Simulation summary

| crystal | case | functional | remark | potential energy with respect to the substrate at rest and the projectile at infinite separation [eV] |
|---|---|---|---|---|
| α-quartz SiO2(0001) with 9.7 geminal silanols/nm² and 2.8 added HF/nm² | one impact of a neutral 50 eV Ar atom, incident along the normal, on a line that passes 1.49 Å from H 2.4 Å above the top and 1.65 Å from O 1.6 Å above the top, slab at 0 K, at the moment of the greatest force on the projectile | RPBE on r2SCAN geometries | not checked against measurements; one trajectory, not a mean | 18.41 |